DFT results

compound; space group; case; method; remark; electronic density of states near the Fermi level (within about 0.4 eV) [states/eV per atom]; total spin magnetic moment of the cell [μB]; maximum local spin moment [μB]
Fe3O4; Cmcm; V substituting for Fe (site 1 of 2), 1 in 18; r2SCAN; not the ground state; 0.323; 80.89; 3.976